[r2SCAN+rVV10] vacuum-separated Hf0.5Zr0.5O2 (011) slab containing 8 cation planes and constructed from the non-centrosymmetric orthorhombic structure (space group Pca2_1), alternating hafnium and zirconium planes, polar along c, strained +1.5% in both in-plane directions, both faces bare (remark: not checked against measurements; it may have no barrier to the lower form; only metastable): average bond length in cation layer 7 from the positive polar surface = 2.135 Å, average bond length in cation layer 8 from the positive polar surface = 2.087 Å